According to PET-OMAD-S (machine-learned potential), Nb4CN (Cmmm) has a mean atomic volume of 13.7 Å3/atom.
At the PET-MAD-S 1.6 (machine-learned potential) level, Ga3B2NP4 (R3m) shows a G_VRH of 84.04 GPa, a Young's modulus E in the Hill approximation of 204.9 GPa, an elastic tensor component C11 of 226.1 GPa, an elastic tensor component C12 of 57.06 GPa, an elastic tensor component C13 of 59.06 GPa and an elastic tensor component C33 of 299.6 GPa.
At the rVV10 level, Pt5Se6Te4 (P3m1) (at 2 GPa) shows a frequency of the lowest Γ-point optical mode (negative values denote imaginary frequencies) of 23.75 cm⁻¹.
At the DFT (r2SCAN) level, Tl2HgSiSe4 (I-42m) (+1.5% biaxial strain in the (100) plane) shows a theoretical lowest direct bandgap of 1.293 eV.
According to DFT-PBEsol, Cd4Se3S (Amm2) has a mean atomic volume of 28.7 Å3/atom.
At the DFT (LDA) level, CsBiSTe (R3m) shows an E_form of -0.73 eV/atom.
According to DFT (r2SCAN), Cd3Sc3As3SeS2 (Cm) has a static ε_r of 11.2.
At the PET-OMat-S (machine-learned potential) level, Nb3Ru2Mo (Amm2) shows a G_VRH of 76.68 GPa, a Young's modulus E in the Hill approximation of 205.0 GPa, a polycrystalline Poisson's ratio ν (Hill average) of 0.337, a longitudinal sound speed in the polycrystalline material of 5.655 km/s, a shear sound speed (polycrystalline) of 2.804 km/s and a Debye temperature from elastic constants of 369.0 K.
According to DFT (r2SCAN), MgCuInTe3 (Cm) has a unit-cell edge length a of 14.82 Å, a cell length b of 4.467 Å, a c-axis lattice parameter of 6.308 Å, a density of 5.143 g cm⁻³, an average distance from each atom to its closest neighbor of 2.660 Å and an angle between the a and c axes of the conventional cell of 115.2 deg.
At the r²SCAN+D3(BJ)+SOC level, SrRuZnH6 (R3m) shows a m_h* (harmonic average over directions) of 6.212 m₀.
At the PET-OMat-S (machine-learned potential) level, TaCuNi (P63/mmc) shows a frequency of the lowest Γ-point optical mode (negative values denote imaginary frequencies) of -63.99 cm⁻¹.
According to WC, HfMoGe2 (Imm2) has an electronic density of states near the Fermi level (within about 0.2 eV) of 0.888 states/eV per atom and a mean carrier speed at the Fermi energy of 2.375 10⁵ m/s.
According to DFT (r2SCAN), K3P (P63/mmc) (+3.6% biaxial strain in the (0001) plane) has a strain energy per atom of 10.34 meV/atom and a half-trace of the in-plane stress tensor (compression negative) of 1.250 GPa.
At the PET-OMAD-S (machine-learned potential) level, NbRh5 (Cmmm) (-2.4% biaxial strain in the (001) plane) shows a frequency of the lowest Γ-point optical mode (negative values denote imaginary frequencies) of 139.0 cm⁻¹.
At the PET-OMAD-S (machine-learned potential) level, InB3N3As (R3m) shows an E_form of -0.10 eV/atom.
At the MACE-MPA-0 (machine-learned potential) level, Mg4IrCuGe2 (P-6m2) shows an E_form of -0.28 eV/atom.
According to DFT (r2SCAN), ZrPd3Si2 (P6/mmm) has a frequency of the lowest Γ-point optical mode (negative values denote imaginary frequencies) of -44.71 cm⁻¹.
At the r²SCAN+D4 level, SrGa2O4 (P21) (remark: doubtful: it includes the strain energy of another functional's geometry) shows an E_form of -2.48 eV/atom.
At the DFT (r2SCAN) level, PdPt5Fe2 (I4/mmm) (remark: not the ground state; without LO-TO splitting) shows a top zone-centre optical mode of 231 cm⁻¹.
At the PET-OMat-S (machine-learned potential) level, Nb3Mo3RuIr (Pmm2) shows a G_VRH of 104.4 GPa, a Young's modulus E in the Hill approximation of 272.6 GPa, a polycrystalline Poisson's ratio ν (Hill average) of 0.305, a longitudinal sound speed in the polycrystalline material of 5.842 km/s, a shear sound speed (polycrystalline) of 3.095 km/s and a Debye temperature from elastic constants of 405.6 K.
According to PBEsol+D3(BJ), Ag3C3N3TeS2 (Cm) (remark: doubtful: it includes the strain energy of another functional's geometry) has an E_form of 0.44 eV/atom.
At the DFT-PBEsol level, Li2Ba2ZrS5 (C2/m) (+1% biaxial strain in the (001) plane) shows a theoretical lowest direct bandgap of 1.175 eV.
At the DFT (LDA) level, CaZn2SiAs (I4mm) shows an E_form of -0.38 eV/atom.
According to r²SCAN+D3(BJ), RePtMo2S8 (P-6m2) (remark: without LO-TO splitting) has a top zone-centre optical mode of 458 cm⁻¹.